## Langmuir–Hinshelwood reaction O* + H2O* → 2 OH* on Ru(10-11)
harmonic transition-state theory on r²SCAN+rVV10//rev-vdW-DF2 results
remark: the same calculation in rev-vdW-DF2 missed its lab check on barriers
log10 of the forward rate coefficient in s⁻¹ per surface site at 200 °C, for unit coverages of the reactants: 8.3
log10 of the forward rate coefficient in s⁻¹ per surface site at 300 °C, for unit coverages of the reactants: 8.8
log10 of the forward rate coefficient in s⁻¹ per surface site at 400 °C, for unit coverages of the reactants: 9.2
lg(k_rev/s⁻¹) at 300 °C, site-normalised, unit coverages: 6.5

## cubic SiC (3C, F-43m) with 3.12% of the carbon atoms replaced by nitrogen (1.5×10²¹ cm⁻³), periodic array of neutral dopants, at the undoped r2SCAN lattice, no spin-orbit coupling
r2SCAN meta-GGA results
remark: the same calculation in HSE06 missed its lab check
Fermi level position above the VBM: 2.356 eV
electron conductivity effective mass: 0.373 m_e
unscreened Drude plasma energy: 2.36 eV

## wurtzite Al0.67Sc0.33N with Lu on 12.5% of the cation sites, stress-free, one quasi-random Al26Sc16Lu6N48 cell
r²SCAN+rVV10 results
mean in-plane Born effective charge of Al (plane normal to c): 2.68 e
mean transverse (Born) effective charge Z*T of Al for displacement and polarization along c: 2.76 e
mean in-plane Born effective charge of Sc (plane normal to c): 3.03 e
mean transverse (Born) effective charge Z*T of Sc for displacement and polarization along c: 3.32 e
mean in-plane Born effective charge of Lu (plane normal to c): 2.85 e
mean transverse (Born) effective charge Z*T of Lu for displacement and polarization along c: 3.23 e

## WC [P-6m2], WC-type structure, in tension along [2-1-10], other stresses relaxed
r2SCAN meta-GGA results
ΔV/V0 at 30% tensile strain: 11.6 %

## aqueous cleavage of the Si-O bond of Si(OH)2-O in the ring Si(OH)2O(SiH2O)3 (a cluster model of SiO2) by F⁻, 3 further explicit waters, etchant at 1 mol/L, associative path
r²SCAN-D4/SMD//B3LYP-D4 results
remark: this method missed its lab check
reactant-complex free energy at 25 °C, referenced to the free reactants: 6.0 kJ/mol
Gibbs energy of activation Δ‡G for TS1 measured from the isolated reactants (formation of the Si-F bond, 25 °C): 28.0 kJ/mol
ΔGIM relative to the sum of the isolated reactants (adduct intermediate, T = 25 °C): 22.7 kJ/mol
Gibbs energy at 25 °C of the second transition state, where the silicon–oxygen bond breaks, referenced to infinitely separated reactants: 49.8 kJ/mol
G(product complex) − G(separated reactants) at 25 °C: 18.3 kJ/mol

## amorphous Si3N4 with 4.3 NH2 and 4.3 NH per nm², surface Si atom (bonded to 5 N, and to F of the adsorbate; 3.0 Å below the adsorbate-free surface's top heavy atom) beside reacted NF3 (split into N2 (with N from the slab, with no bond to the surface), 2 × F (on Si) and HF (with H from the slab, with no bond to the surface)), coverage 0.86 per nm²
r²SCAN on r²SCAN+rVV10 geometries results
remark: one small patch, and a learned potential made the glass; the surface is metastable, as it has a lower form; other products may be lower
initial-state Bader charge of Si (no core hole): 3.14 e
QTAIM charge of Si in the presence of the core hole, including the hole's charge: 3.02 e

## gaseous AlH2(C2H4), name: (ethylene)dihydridoaluminium
ωB97M-V//ωB97X-D3(BJ) results
remark: not checked against measurements
AEA: 1.46 eV

## O vacancy close to the interface between SiO2 and 4H-SiC(1-100), 2.6 Å into the amorphous SiO2 from interface 2, at a site bonded to 2 Si, Fermi level at the VBM of 4H-SiC, against O2 molecules
HISS results
remark: one site in one model; not checked against measurements
E_f (q = +2): 4.80 eV
E_f (q = +1): 5.66 eV
E_f (q = 0): 5.77 eV

## unsupported (111) nanosheet comprising 5 cationic layers of orthorhombic Pca21-ZrO2, polar axis c, with 1 × (Cl⁻ added on the positive face and H⁺ added on the negative face) per 46 Å² cell
r²SCAN+rVV10 results
remark: not checked against measurements
average bond length of 2-fold coordinated Cl at the positive polar surface: 2.70 angstrom
average Bader charge of Cl_2c on the P+ surface: -0.70 e
average bond length of 2-fold coordinated O at the positive polar surface: 2.01 angstrom
average Bader charge of O_2c on the P+ surface: -1.26 e
average bond length of 3-fold coordinated O at the positive polar surface: 2.18 angstrom
average Bader charge of O_3c on the P+ surface: -1.32 e

## hydrogen outdiffusion at the molybdenum (110) surface, 1.8 H atoms/nm², from its most stable site 2.15 to 4.3 Å deep to that up to 2.15 Å deep
rev-vdW-DF2 results
effective barrier for the overall process, ZPE not included: 0.36 eV
ZPE correction to the activation energy: -0.04 eV
preexponential factor A at 300 °C: 1.1e+13 s⁻¹

## the gas-phase dissociative electron attachment e⁻ + PI2 → PI⁻ + I
CCSD(T)//ωB97X-D3(BJ) results
remark: not checked against measurements
thermodynamic threshold energy at 0 K: 0.48 eV

## dissociation of adsorbed SiF2N(CH3)2 into adsorbed SiFN(CH3)2 and an adsorbed F atom on Si-terminated IrSi(011) (axes b < a < c)
optB88-vdW//rev-vdW-DF2 results
remark: the same calculation in rev-vdW-DF2 missed its lab check
intrinsic activation energy of the surface step, from the adsorbed reactant: 0.70 eV

## amorphous SiO2 with 4.1 OH per nm², reaction O-H* + Hf(MeCp)2Me(OMe) → O-Hf(MeCp)2Me* + MeOH (Hf(MeCp)2Me(OMe) = methoxo(methyl)bis(methylcyclopentadienyl)hafnium) at a full inhibitor layer of butylphosphonic acid (bound by BuPO3H2 + OH* → PC4H10O3* + H2O; 3.4 per nm²), 1.45 nm² cell
r²SCAN+rVV10 results
remark: not checked against measurements; one patch of a glass that a learned potential made; the separated products may be too high; the slab has a lower form
reaction energy including product desorption, relative to the separated reactants: 2.30 eV

## AlN(10-10), with one NH2 on each top Al and one H on each top N, band of the rock of CH3 bonded to Si (mixed with the antisymmetric Si-C stretch of CH3 bonded to Si; the 3rd highest in wavenumber of 3 such; 2 modes per cell) at the reacting site after the step N-H* + SiMe3(NMe2) → N-SiMe3* + HNMe2, 0.9 nm² cell
r²SCAN+rVV10 results
remark: the product may have lower forms
mean harmonic wavenumber weighted by IR intensity: 670 cm^-1
harmonic frequency ω of the deuterated analog (D for H): 523 cm^-1

## gas-phase electron-impact dissociative ionization Ga(GeH3)Cl2 + e⁻ → Cl⁺ + Ga(GeH3)Cl + 2e⁻
ωB97M-V//ωB97X-D3(BJ) results
remark: not checked against measurements
thermodynamic threshold energy at 0 K: 17.21 eV

## Ta(HCl)NCl3* decomposition to TaNCl3* and HCl* over the N-terminated (10-11) facet of epsilon-TaN
optB88-vdW//rev-vdW-DF2 results
remark: the same calculation in rev-vdW-DF2 missed its lab check; the barrier may be far too high, as the path may not begin at the reactant's lowest pose; no saddle, as the path falls straight to the products; a reactant or product has no intact minimum; further bonds break past the saddle
Ea along the proposed path (from the adsorbed reactant): 0.58 eV

## solid Ru(C11H17)(C7H5F6) (C11H17 has SMILES CCc1c(C)c(C)[c-](C)c1C, C7H5F6 has SMILES C=C(C=C([CH2-])C(F)(F)F)C(F)(F)F), molecular crystal, space group P21, 2 formula units per primitive cell
rev-vdW-DF2 results
remark: this method missed its lab check on differences between like compounds; this functional's sublimation energies depend on the pseudopotentials
sublimation energy excluding zero-point and thermal contributions: 111.9 kJ/mol
enthalpy of sublimation at 298 K, estimated as the static sublimation energy minus 2RT: 106.9 kJ/mol
cohesive energy of the crystal relative to unrelaxed molecules: 119.6 kJ/mol
ΔE_intra (crystal conformation → relaxed gas-phase conformation): -7.8 kJ/mol

## zinc-blende SiGe [F-43m], Hg on Si's site, an ordered alloy, net spin 1 μB at charge -1 and 0 μB at charge -2
HSE06 hybrid DFT results
ΔQ in the one-dimensional configuration coordinate diagram (-1/-2): 2.06 amu^½ Å
maximum atomic displacement between charge states -1 and -2: 0.09 angstrom

## gas-phase dissociative electron attachment e⁻ + Ge(NHMe)(NEtMe) → Ge(NHMe)⁻ + NEtMe
PBE0-D3(BJ)//ωB97X-D3(BJ) results
remark: not checked against measurements; a ground state's spin is unsure
thermodynamic threshold energy at 0 K: 2.61 eV

## an O vacancy in amorphous Ga-Zn oxide (Ga:Zn = 2:1), 168-atom sample no. 8
HSE06 (relaxed in HSE06) + transition-state theory with r²SCAN prefactors results
remark: a learned potential made the glass; not checked against measurements; the highest saddle's energy is only estimated; corrected for the glass's own relaxation
log₁₀ D_eff (cm² s⁻¹) at 100 °C, accounting for trapping in charge state 0, with the Fermi level at the conduction-band minimum: -35.2
log₁₀ D_eff (cm² s⁻¹) at 200 °C, accounting for trapping in charge state 0, with the Fermi level at the conduction-band minimum: -28.0
log₁₀ D_eff (cm² s⁻¹) at 300 °C, accounting for trapping in charge state 0, with the Fermi level at the conduction-band minimum: -23.3
log₁₀ D_eff (cm² s⁻¹) at 400 °C, accounting for trapping in charge state 0, with the Fermi level at the conduction-band minimum: -20.0

## a-InGaZnO4 (cooling rate 270 K/ps), In atom (bonded to 5 O at 2.08 to 2.18 Å), defect-free, quenched sample 5
HSE06 on r²SCAN geometries results
remark: such values missed their lab check, which had only other elements; a learned potential made the glass
C_Q(¹¹⁵In): 233 MHz

## Ga(OH)2⁺ + OH + 2e⁻ channel in electron ionization of gas-phase Ga(OH)3
PBE0-D3(BJ)//ωB97X-D3(BJ) results
remark: not checked against measurements
thermodynamic threshold energy at 0 K: 11.97 eV

## Mo-doped Rh Σ5 (210)[001] symmetric tilt grain boundary (fcc), substituting for Rh 1.1 Å from the boundary plane, one solute atom per 0.81 nm²
r2SCAN meta-GGA results
remark: this method missed its lab check
segregation energy ΔE_seg from a bulk Rh substitutional site (negative if bound): -0.07 eV

## an isolated pair of neutral Sr and I atoms, lowest electronic state found, relative to the separate atoms
scalar-relativistic r²SCAN results
remark: not checked against measurements
interatomic potential energy U(r) at r = 1.4 Å: 62.56 eV
interatomic potential energy U(r) at r = 1.5 Å: 44.84 eV
interatomic potential energy U(r) at r = 1.6 Å: 32.00 eV
interatomic potential energy U(r) at r = 1.8 Å: 15.19 eV
interatomic potential energy U(r) at r = 2 Å: 5.976 eV
interatomic potential energy U(r) at r = 2.2 Å: 0.984 eV